Molybdenum replacing tantalum in half-Heusler TaCoSn (1-in-8 replacement) was studied in r2SCAN meta-GGA, where its cell parameter a equals 5.914 Å, its avg. dopant–NN distance (4 neighbors) equals 2.539 Å and its volumetric strain based on volume per atom equals -0.409 %.

Li substituting for Ga (site 1 of 3) in Sr2Ir3PtGa4 (space group P-4m2) (1 in 16) was studied in r2SCAN meta-GGA, where its cell parameter a equals 4.288 Å, its c-axis length equals 10.36 Å, its avg. dopant–NN distance (4 neighbors) equals 2.603 Å and its volumetric strain based on volume per atom equals -0.239 %.

Zn substituting for Al (4-fold site) in Ca2Al2O5 (space group Fmmm) (1 in 8) was studied in r2SCAN meta-GGA, where its cell parameter a equals 7.413 Å, its b lattice parameter equals 7.561 Å, its c-axis length equals 14.68 Å, its avg. dopant–NN distance (4 neighbors) equals 1.964 Å and its volumetric strain based on volume per atom equals 0.503 %.

TiPtGe2 (space group Pmc2_1) was studied in r2SCAN meta-GGA, where its cell parameter a equals 3.481 Å, its b lattice parameter equals 6.420 Å, its c-axis length equals 5.977 Å, its theoretical density equals 9.652 g/cm3, its average nearest-neighbour interatomic distance equals 2.549 Å and its shortest interatomic distance equals 2.510 Å.

Within r2SCAN meta-GGA, silver replacing titanium in Ti2Pd3 (space group C2/m) (1-in-12 replacement) is found to have a cell parameter a of 4.627 Å, a b lattice parameter of 14.44 Å, a c-axis length of 4.628 Å, an avg. dopant–NN distance (12 neighbors) of 2.915 Å and a volumetric strain based on volume per atom of 0.287 %.

SrMgTiPt2 (space group I-4m2) was studied in r2SCAN meta-GGA, where its cell parameter a equals 4.294 Å, its c-axis length equals 11.46 Å, its theoretical density equals 8.645 g/cm3, its average nearest-neighbour interatomic distance equals 2.761 Å and its shortest interatomic distance equals 2.620 Å.

Within r2SCAN meta-GGA, Ag substituting for Mg (site 3 of 3) in Mg5Zn3O8 (space group P2/m) (1 in 10) is found to have a cell parameter a of 5.250 Å, a b lattice parameter of 3.002 Å, a c-axis length of 9.963 Å, an avg. dopant–NN distance (6 neighbors) of 2.247 Å and a volumetric strain based on volume per atom of 2.465 %.

K3H2GeNO3 (space group P-1) was studied in HSE06 hybrid DFT, where its cell parameter a equals 6.408 Å, its b lattice parameter equals 6.728 Å and its c-axis length equals 7.222 Å.

Within DFT (PBEsol), cobalt replacing aluminum in MnFe2Al (space group I4/mmm) (1-in-8 replacement) is found to have a cell parameter a of 3.941 Å, a c-axis length of 5.621 Å, an avg. dopant–NN distance (8 neighbors) of 2.397 Å and a volumetric strain based on volume per atom of -0.339 %.

Within r2SCAN meta-GGA, Co2Pt4CuAl (space group Cm) is found to have a cell parameter a of 16.93 Å, a b lattice parameter of 2.761 Å, a c-axis length of 4.748 Å, a theoretical density of 14.85 g/cm3, an average nearest-neighbour interatomic distance of 2.599 Å and a cell angle beta (conventional cell) of 94.82 degrees.

TiPdTe4 (space group P-3m1) was studied in r2SCAN+rVV10, where its cell parameter a equals 3.933 Å and its c-axis length equals 11.88 Å.

Within r2SCAN meta-GGA, TiRh4Zn2Al (space group P4/mmm) is found to have a cell parameter a of 4.232 Å and a c-axis length of 6.030 Å.